When the reaction MoNI3* → MoI3* + N* on Mo/N-terminated β-Mo2N(001) is calculated with optB88-vdW//rev-vdW-DF2 (remark: the same calculation in rev-vdW-DF2 missed its lab check; the program warned about an electronic state; the barrier may be far too high, as the path may not begin at the reactant's lowest pose; only an estimate, as no saddle converged), the activation energy from the adsorbed reactant is 1.10 eV.
We ran r2SCAN + Landauer transport on O at the asymmetric 52.2° grain boundary (3 -4 0)/(2 -11 10) (Σ75) in fcc Cu (lowest arrangement found, 2.09 solute atoms per nm²) (remark: this method missed its lab check on pure metals' clean boundaries; the solute changed the boundary's structure) and found that its ΔRA relative to the clean boundary is 0.192 fΩ m², its RA product is 0.388 fΩ m², its R̄ is 31.2 % and its Landauer conductance divided by cross-sectional area is 0.8035 ×10¹⁵ S/m².
When an ordered monolayer of the phosphonic acid C11H25O3P (R-PO(OH)2 → RPO3H* + H*, R = undecyl, H* on a surface anion) on bare (0001)-oriented α-Al2O3 substrate (3.41 molecules/nm², 2 per cell) is calculated with r2SCAN+rVV10 on rev-vdW-DF2 geometries (remark: this kind of calculation missed its lab check; such changes were mostly too negative; protons moved, so the layer isn't quite the equation's product; includes a rearrangement of the surface), the work function shift ΔΦ on coating (vacuum-level step, excluding band bending) is 0.15 eV.
When the reaction [C4H4N]* + Ru(EtCp)2 → EtCp* + [C4H4N]Ru(EtCp)* (Ru(EtCp)2 = bis(ethylcyclopentadienyl)ruthenium) at a full inhibitor layer of pyrrole (bound by pyrrole → C4H4N* + ½ H2; 3.9 per nm²) on bare TiN(100) (1.78 nm² cell) is calculated with optB88-vdW//r2SCAN+rVV10 (remark: not checked against measurements; from a constrained structure, not a true saddle; the constraint may raise the top), the transition-state energy relative to the separated reactants is 1.71 eV and the activation barrier from the adsorbed state is 2.48 eV.